crystal	space group	system	functional	remark	ω_max(Γ) [cm-1]
MgAuZn2Se4	I-42m	+2.4% biaxial strain in the (001) plane	DFT-r2SCAN	without LO-TO splitting	279
Al4AsSb3	P-4m2	-2% uniaxial strain along [100]	DFT-r2SCAN	without LO-TO splitting	359